First-principles data

Compound & System & Theory & Remark & Segregation energy from a substitutional site in bulk Ir (negative if bound) [eV] \\
\hline
Co at the Σ7 (321)[-111] symmetric tilt grain boundary in fcc Ir & substituting for Ir 1.4 Å from the boundary plane, one solute atom per 0.83 nm² & r2SCAN & this method missed its lab check & 0.10 \\
Si at the Ir(111)/TaN(0001) coincidence interface with N-terminated WC-type TaN & solute on an Ir site, 0.9 Å from the interface, 1.02 nm²/solute, 16:13 matched surface cells, rotated 13.9°, TaN strained by 2.7%/2.7% & r2SCAN & not checked against measurements; an idealized interface, with no sites tried inside the TaN & -1.48 \\